Simulation summary

Q: What does DFT (PBEsol) give for AgGa in R$\bar{3}$m, no. 166?
A: The bulk resistivity at room temperature is 8.8 μΩ cm.

Q: What does DFT (PBEsol) give for Zr2Ni2Si in Immm?
A: The bulk resistivity at room temperature is 50.5 μΩ cm.